Simulation summary

reaction Co(CH3CH(CH3)NC(CH2)NCH(CH3)CH3)* → Co* + CH3CH(CH3)NC(CH2)NCH(CH3)CH3* on Co/Si-terminated CoSi2(110) by rev-vdW-DF2 (remark: the saddle has no imaginary mode on a rigid slab; the barrier may be too low, as DFT didn't follow the whole path) → length of the breaking Co-C bond in the transition state 3.06 Å, transition-state net Bader charge of the adsorbate -1.63 e, ZPE correction to E_a,fwd -0.05 eV